crystal  symmetry  case  functional  result
Rb3Bi  -  thin (110)-oriented layer, ~10 Å thick  vdW-DF3-opt1  density of states within about 0.2 eV of the Fermi level 0.821 states/eV per atom
TiV2C  Cmcm  (010) surface, 4.3 Å film  PBEsol  work function 4.0 eV